crystal & symmetry & system & method & remark & result \\
\hline
cubic BiCs$_2$F$_6$ & Fm$\bar{3}$m & (1 1 1) surface, 10.7 Å thick film & r2SCAN & - & density of states N(E) averaged over approximately E$_F$ ± 0.2 eV 0.550 states/eV per atom \\
tetragonal AuZr$_8$ & I4/mmm & (1 0 1) surface, 11.6 Å thick film & HISS & doubtful: it includes the strain energy of another functional's geometry & surface energy γ 1.8 J/m2 \\
beta-TaNO & P21/c & Cr substituting for Ta, 1 in 8 & PBEsol & - & net spin magnetic moment per cell 1 μB; largest local spin magnetic moment μ$_{spin}$ 1.037 μB \\
orthorhombic AgCu$_6$ & Immm & (0 1 0) surface, 7.0 Å thick film & HSE06 & doubtful: it includes the strain energy of another functional's geometry & surface energy γ 1.3 J/m2 \\
orthorhombic BiF$_3$ & Cmcm & (0 0 1) surface, 10.9 Å thick film & PBEsol & - & electron affinity χ 3.7 eV \\
triclinic AgAlPd$_5$ & P1 & - & EAM (force field) & - & volume per atom 15 Å^3/atom \\
Mo₃ReS₅Se₃ & Cm & - & MS-PBEl & - & density of states N(E) averaged over approximately E$_F$ ± 0.4 eV 0.254 states/eV per atom \\
orthorhombic Bi$_2$S$_2$Se & Immm & - & HISS & - & calculated direct band gap 1.668 eV \\
Sr2Bi3 & Immm & - & PET-MAD-S 1.6 (machine-learned potential) & - & bulk modulus B$_0$ 37 GPa \\
Si4CGe3 & P-4m2 & P substituting for Ge (site 1 of 2), 1 in 12 & AM05 & doubtful: it includes the strain energy of another functional's geometry & substitution energy -0.5 eV \\
tetragonal La$_4$Se$_5$Y & I4/mmm & - & LDA & doubtful: it includes the strain energy of another functional's geometry & formation energy -2.0 eV per atom \\
monoclinic AlCu$_2$InS$_2$Se$_2$ & C2 & (1 0 0) surface, 13.8 Å thick film & HSE06 & - & average nearest-neighbor distance 2.343 Å; distance between the top and bottom atomic planes of the slab 13.94 Å; shortest interatomic contact 2.210 Å \\